First-principles data

At the r2SCAN on HSE06 geometries level, Rh substituting for Ga (RhGa) in gallium mononitride (GaN) (charge +1, spin 1/2, about C1 symmetry, nucleus: Ga with 4 N at 1.93 to 1.98 Å, 3.25 Å from the atom with the most spin) (remark: the isotropic part lacks core polarization; in a test radical the isotropic part was over 25% off the all-electron value) shows an isotropic hyperfine parameter a(⁶⁹Ga) of 37.3 MHz and a b(⁶⁹Ga) (axial hf term, A∥ = a + 2b) of 3.17 MHz.